Calculated properties

According to r2SCAN+rVV10, VPb2Br6 [C2/m] (in the VPb2I6 lattice) (remark: without LO-TO splitting) has an ω_max(Γ) of 233 cm⁻¹.
At the rVV10 level, TiSn2Se6 [C2/m] (remark: without LO-TO splitting) shows an ω_max(Γ) of 243 cm⁻¹.
According to SevenNet-0 (machine-learned potential), Zr2CO [Pmma] (remark: without LO-TO splitting) has an ω_max(Γ) of 592 cm⁻¹.
According to r2SCAN, MgGa2HfO6 [R3] (-1.2% uniaxial strain along [11-20]) (remark: without LO-TO splitting) has an ω_max(Γ) of 695 cm⁻¹.